Calculations on Sn2PtS3Se3 in P3m1, trigonal with rev-vdW-DF2 yield an E_form of -0.41 eV per atom.